Computed values

r2SCAN with HSE06 band edges gives the V_Mo defect in strontium magnesium molybdenum oxide Sr2MgMoO6 (space group I4/m, no. 87) (remark: further charges may be stable) a number of unpaired electrons per defect of charge +4 of 0.00, a number of unpaired electrons per defect of charge +3 of 1, a number of unpaired electrons per defect of charge +2 of 0.00, a number of unpaired electrons per defect of charge -2 of 0.00 and a number of unpaired electrons per defect of charge -6 of 0.00.